Compound	Space group	System	lab value	Method	ΔHf [eV per atom]
AuTaWTe5	#10	-	-	r²SCAN+rVV10	-0.19
BiSbSe3	R3m	-	-	r²SCAN+rVV10	-0.35
Ba3Ni2O5	Cmcm	-	-	r²SCAN+U	-2.14
C21N	#2	-	-	r²SCAN+rVV10	0.04
Mn3MoN4	#38	-	-	r²SCAN	-0.57
ordered NiSe0.5S0.5	#187	-	-	r²SCAN+rVV10	-0.42
LaBiZnO4	#62	spin-restricted	-	r²SCAN+rVV10	-2.23
HoCr2O5	#2	-	-	r²SCAN+U	-2.74
Li24Zr6O19(O2)5	#8	-	-	r²SCAN+rVV10	-2.44
Mg3In2N4	#14	spin-restricted	-	r²SCAN	-0.47
Au2ZrOSe4	#1	-	-	r²SCAN+rVV10	-1.01
Cu2ScAlO4	#143	-	-	r²SCAN	-2.39
Sb2O3	#12	spin-restricted	Sb4O6 (solid I): formation enthalpy -1417.1 kJ/mol (298 K)	r²SCAN+rVV10	-1.36
Co2In2Si3	P3m1	-	-	r²SCAN	-0.26
MnAl5	#189	-	-	r²SCAN	-0.09
Ni3MoO6	#146	-	-	r²SCAN	-1.52
Sc2GeS5	#15	-	-	r²SCAN+rVV10	-1.42
Ni6Ir	#148	spin-restricted	-	r²SCAN	0.07
Sb2SiS5	#2	-	-	r²SCAN+rVV10	-0.45
Ni4Sb3Te2	#194	-	-	r²SCAN	-0.26
TiNb5C4	#12	-	-	r²SCAN	-0.66
CaPd2O2(SeO4)	#2	-	-	r²SCAN	-1.26
NiGe4	P-3m1	-	-	r²SCAN	-0.05
Zn4SnO5	Pca21	-	-	r²SCAN+rVV10	-1.56
BeSi2Sb2	C2/c	-	-	r²SCAN+rVV10	0.05
LaF3	#176	-	LaF3 (P-3c1): formation enthalpy -1700 kJ/mol, or -4.405 eV/atom	r²SCAN	-4.46
Zr4TaWTc4C5	#99	-	-	r²SCAN	-0.60
W2S5	P1	-	-	r²SCAN+rVV10	-0.78
Nb2Ni3P4	P-3m1	-	-	r²SCAN+rVV10	-0.77
TiRu2O7	#14	-	-	r²SCAN+rVV10	-1.71
BiScSnO5	Cmc21	-	-	r²SCAN+rVV10	-2.25
Ta3Pt4C	Ama2	-	-	r²SCAN	-0.71